| Compound | Space group | Functional | Wavelength of the reflectance dip [nm] | Reflectance at the dip [%] |
|---|---|---|---|---|
| Zn₅RhLa₆ | Immm | r²SCAN | 660 | 56 |